Computed values

crystal, symmetry, method, result
Pd1 Pt3 Y4, "Pm, No. 6", DFT (r2SCAN), (ρλ)_max (worst transport axis) 24.6 ×10⁻¹⁶ Ω m²
In1 Mg1 Pt2, "Pmm2, No. 25", DFT (r2SCAN), (ρλ)_max (worst transport axis) 17.4 ×10⁻¹⁶ Ω m²
Sc7 Sn3, "Immm, No. 71", DFT (r2SCAN), (ρλ)_max (worst transport axis) 46.7 ×10⁻¹⁶ Ω m²; degree of spin polarization of the current 8 %
BaPt4In6, P-6m2, DFT (r2SCAN), (ρλ)_max (worst transport axis) 27.8 ×10⁻¹⁶ Ω m²
In1 Mg4 Pt2 Si1, "P-6m2, No. 187", DFT (r2SCAN), (ρλ)_max (worst transport axis) 219 ×10⁻¹⁶ Ω m²
SrZnSi, C2/m, DFT (r2SCAN), (ρλ)_max (worst transport axis) 83.0 ×10⁻¹⁶ Ω m²
Rh2 Y2 Zr3, "C2/m, No. 12", DFT (r2SCAN), (ρλ)_max (worst transport axis) 28.5 ×10⁻¹⁶ Ω m²
Ag2 In2 La3, "C2/m, No. 12", DFT (r2SCAN), (ρλ)_max (worst transport axis) 49.6 ×10⁻¹⁶ Ω m²
B2 La3 N3 Pt2, "I4/mmm, No. 139", DFT (r2SCAN), (ρλ)_max (worst transport axis) 43.7 ×10⁻¹⁶ Ω m²
Pt1 Ru3, "P-6m2, No. 187", DFT (r2SCAN), (ρλ)_max (worst transport axis) 11.4 ×10⁻¹⁶ Ω m²
Y3O2N, Pnma, DFT (r2SCAN), (ρλ)_max (worst transport axis) 14.4 ×10⁻¹⁶ Ω m²
Bi7 Nd3, "Immm, No. 71", r2SCAN+rVV10, (ρλ)_max (worst transport axis) 54.4 ×10⁻¹⁶ Ω m²
Pd9Zn2Bi, P4/mmm, DFT (r2SCAN), (ρλ)_max (worst transport axis) 15.2 ×10⁻¹⁶ Ω m²
Ag3 Ga7 Mg1, "P3m1, No. 156", DFT (r2SCAN), (ρλ)_max (worst transport axis) 15.6 ×10⁻¹⁶ Ω m²
Al1 Ba3, "Cmcm, No. 63", DFT (r2SCAN), (ρλ)_max (worst transport axis) 114 ×10⁻¹⁶ Ω m²
Sn3 Y5, "P6_3/mcm, No. 193", DFT (r2SCAN), (ρλ)_max (worst transport axis) 57.6 ×10⁻¹⁶ Ω m²; degree of spin polarization of the current 37 %
Ca3 In1 P1, "C2/m, No. 12", r2SCAN+rVV10, (ρλ)_max (worst transport axis) 604 ×10⁻¹⁶ Ω m²
Sc1 Zn3, "Cmcm, No. 63", DFT (r2SCAN), (ρλ)_max (worst transport axis) 18.1 ×10⁻¹⁶ Ω m²
Ir5 Nb1 Ti6, "Cmmm, No. 65", DFT (r2SCAN), (ρλ)_max (worst transport axis) 22.3 ×10⁻¹⁶ Ω m²
Cu5 Pt5 Y2, "Pmmm, No. 47", DFT (r2SCAN), (ρλ)_max (worst transport axis) 19.3 ×10⁻¹⁶ Ω m²
Au6 Cr1 Pd2, "C2/m, No. 12", DFT (r2SCAN), (ρλ)_max (worst transport axis) 20.8 ×10⁻¹⁶ Ω m²
Cu1 Ir1 Zn2, "Pmmn, No. 59", DFT (r2SCAN), (ρλ)_max (worst transport axis) 17.3 ×10⁻¹⁶ Ω m²
Ag1 Al4 La2 Si3, "P-4m2, No. 115", DFT (r2SCAN), (ρλ)_max (worst transport axis) 22.3 ×10⁻¹⁶ Ω m²
Al1 Ni2 Zr2, "P4/mbm, No. 127", DFT (r2SCAN), (ρλ)_max (worst transport axis) 25.6 ×10⁻¹⁶ Ω m²